First-principles data

formula  symmetry  case  theory  remark  result
amorphous oxide with a metal composition of In:Ga:Zn = 1:3:6  -  Ga atom (neighbours O at 1.83, 1.84 and 1.90 Å; H at 1.61 Å; nearest metal Zn at 2.99 Å; 1.61 Å from the defect) at an O vacancy holding one H (charge +1; as H on metal; the missing O was bonded to 2 Ga and 2 Zn; nearest metals Zn at 1.8 Å, Ga at 1.9 Å, Ga at 2.4 Å, Zn at 2.4 Å and Ga at 3.5 Å)  HSE06 ΔSCF on r2SCAN geometries  not checked against measurements; a learned potential made the glass; without the cell's charged background, about 0.2 eV higher per unit of positive charge  Ga 2p core-level binding energy shift relative to the Ga average in the defect-free film 0.58 eV
clean Mo(110)  -  band of the symmetric Mo-C stretch of C bonded to two C and two Mo (mixed with the symmetric Mo-C stretch of CH bonded to two C and two Mo; skeletal bend at CH bonded to two C and two Mo; one mode per cell) at the reacting site after the step C5H5* → C5H4* + H* (earlier: Cp is adsorbed alone), 1.1 nm² cell  rev-vdW-DF2  not checked against measurements; the product may have lower forms  surface-normal component of the infrared intensity per cell 0.4 km/mol
2H-WS<sub>2</sub> (space group P63/mmc) doped with 2.3×10²¹ cm⁻³ fluorine occupying 6.25% of the sulfur sites  -  bulk layered crystal, periodic array of neutral dopants, at the undoped r2SCAN+rVV10 lattice, site symmetry m, no spin-orbit coupling  TASK on r2SCAN+rVV10 geometries  not checked against measurements; another form is close in energy, and other methods may prefer it; the conduction band edge is ill-defined  shift on doping of the fourth-lowest level into which the conduction band edge splits (majority spin) 0.211 eV; spectral weight of the fourth-lowest level into which the conduction band edge splits (majority spin) 24 %
*NH<sub>3</sub> → *NH<sub>2</sub> + *H over Rh(100)  -  -  optB88-vdW//rev-vdW-DF2  not checked against measurements  surface reaction energy ΔE, each adsorbate in its own cell -0.14 eV
the product complex of the gas-phase ligand exchange HfF4 + GeH4 → HfHF3 + GeH3F  -  singlet  ωB97X-D3(BJ)  -  r_Hf–F (bond cleaved in the reaction) 2.28 Å; Mayer bond order of the Hf–F bond broken in the reaction 0.25; r_Ge–H (bond cleaved in the reaction) 3.94 Å; Mayer bond order of the Ge–H bond broken in the reaction 0.00; separation of the hafnium and hydrogen atoms between which the reaction forms a bond 1.86 Å; bond order (Mayer) of the Hf–H bond formed on going from reactants to products 0.98
Si(100)-(2×1), with one Cl on each dimer atom  -  etch step (*Si)2(*SiCl)SiCl + HCl(g) → (*Si)2SiCl2 + *SiHCl (HCl breaking the Si-Si dimer bond; doped with As; As in place of a subsurface Si, two bonds from the site), 1.18 nm² cell  RPBE//r2SCAN+rVV10  not checked against measurements; a state is metallic, and so sensitive to the k-mesh; for very heavy doping, and the dopant's effect is uncertain by about 0.1 eV  reaction energy from separated reactants to product 0.91 eV
gas-phase reaction MoH2Cp2 + Si(NH2)(OSiH3)3 → MoH(NH2)Cp2 + SiH(OSiH3)3  -  second reactant: a molecular model of an amino group on oxide; surface modeled: silicon oxynitride  ωB97X-D3(BJ)  -  length of the newly formed Mo–N bond in the first product 2.08 Å; Mayer's bond order for the new molybdenum-nitrogen bond in the first-listed product 0.96; q_Mo (Hirshfeld, product 1) 0.47 e; length of the newly formed Si–H bond in the second product 1.47 Å; Mayer bond order (MBO) of the newly formed Si–H bond in the second product 0.97; Hirshfeld net atomic charge on the silicon atom at the site of reaction in the second product 0.56 e
Cu substitution for Al at the coincidence-lattice interface between RhAl(110) and O-terminated α-quartz SiO<sub>2</sub>(0001)  -  one solute atom per 1.25 nm², matched at 10:6 surface cells, rotated by 0°, SiO2 strained by 0.9% and -1.1%  r2SCAN  not checked against measurements; an idealized interface, with no sites tried inside the SiO2; the partner has distorted  minimum segregation energy over all sites, relative to a substitutional site in bulk RhAl (negative if bound) 0.76 eV
SiO<sub>2</sub>/Si<sub>3</sub>N<sub>4</sub> interface  -  N atom (bonded to 3 Si at 1.69 to 1.80 Å; 2.8 Å from the defect's centre; 1.5 Å into the amorphous Si3N4 from the interface) at an N dangling bond (backed by two Si) with Se in place of the N (charge 0; 4.2 Å into the amorphous Si3N4 from the interface) in a stack  HSE06  one small model of the interface  nitrogen partial atomic charge (IAO scheme, ground state) -1.11 e
ruthenium aluminide  #221  cleavage along a (110) plane doped with Al at Ru sites, 1.99 Al per nm² or 1 per 4 primitive cells of the plane, neutral cell, cut between atomic planes 2.11 Å apart, with Ru and Al outermost on both sides  RPBE on rescaled r2SCAN geometries  not checked against measurements; may be of another magnetic state  rigid ΔW<sub>sep</sub> per Al atom (doped minus pure crystal) -0.74 eV; maximum traction under rigid separation (estimated at the r2SCAN peak-traction opening) 28.4 GPa; relative shift of the maximum traction from the pure-crystal value, estimated at the opening of maximum traction in r2SCAN -5.5 %
amorphous InGaZnO4  -  O atom (bonded to 2 Ga and 2 Zn; 2.76 Å from the defect) at interstitial H (charge +1; as a hydroxyl; nearest metals In at 2.5 Å, Zn at 2.5 Å, Zn at 2.5 Å, Ga at 2.8 Å and Zn at 3.1 Å)  HSE06 on r2SCAN geometries  such values missed their lab check; a learned potential made the glass  ¹⁷O quadrupolar coupling constant C_Q 2.33 MHz
tin-doped diamond (Fd-3m, 1.56% of C sites substituted, 2.8×10²¹ cm⁻³)  -  periodic array of neutral dopants, at the undoped r2SCAN lattice, no spin-orbit coupling  r2SCAN  not checked against measurements; other states lie between the host-like edges  theoretical lowest unoccupied minus highest occupied band energy in the doped supercell over the k-point set 3.697 eV
indium interstitial close to the amorphous HfO<sub>2</sub>/amorphous InGaZn<sub>4</sub>O<sub>7</sub> interface  -  4.4 Å into the amorphous InGaZn4O7 from interface 1, bonded to 5 O at charge +3  HSE06  one site in one model; shallow levels aren't counted; includes a wider rearrangement of the stack; the defect moves or rebonds away from this site  lowest-formation-energy charge state across the whole amorphous InGaZn<sub>4</sub>O<sub>7</sub> band gap 3 e
Ti2N  P42/mnm  Y migration by the vacancy mechanism, on Ti's site, paired with a vacancy of Ti  r2SCAN  this method missed its lab check  extrinsic diffusion activation energy (fixed vacancy concentration) 2.10 eV
4H-silicon carbide  -  P<sub>C</sub>–Ga<sub>Si</sub>, 4H polytype, charge 0, on the C site with 4 Si at 1.89 Å and the Si site with 4 C at 1.89 to 1.90 Å, atom: P with 3 Si at 2.12 to 2.13 Å and 1 Ga at 2.20 Å, part of the defect  PBEsol ΔSCF on r2SCAN geometries  such values missed their lab check, which had only other elements  P 2p binding energy minus that of phosphorus substituting for silicon in charge state +1 -3.60 eV
the aqueous cleavage of the V-O bond of VO(OH)2-OVO(OH)2 (a cluster model of V2O5) by water  -  3 further explicit waters, in pure water, hydrolysis  ωB97M-V/SMD//B3LYP-D4  this method missed its lab check; the metal has fewer neighbors than in many solids, so may react far more easily than its film; the metal may hold too few waters; ωB97M-V's barriers on metals are below measured ones; forms with a further bridge, which can be much lower, were left out  in vacuo electronic energy contribution to the free energy of activation at 25 °C 18.0 kJ mol⁻¹; solvation contribution to the Gibbs free energy of activation (implicit solvent, 25 °C) -45.9 kJ mol⁻¹; ΔH<sub>therm</sub> contribution to ΔG‡(25 °C) -5.0 kJ mol⁻¹